Rb2NaAs [P63/mmc, #194] | r2SCAN meta-GGA | volume: 35.9 Å^3/atom
MgLa3Al, (001) thin film, thickness ≈ 11 Å, indexed as {110} in the underlying tetragonal cell, Lu substituted for the outermost La | HSEsol | theoretical energy band gap: 0.00 eV
wolframite-type scandium orthotantalate, lutetium on the tantalum site (LuTa), 12.5% Lu-doped | WC | total spin moment ms of the cell: 2 μ_B | largest local spin magnetic moment μ_spin: 0.577 μ_B
KSnH(010) slab [P21/m, #11], 9.2 Å slab | r2SCAN+SOC | electron affinity: 2.73 eV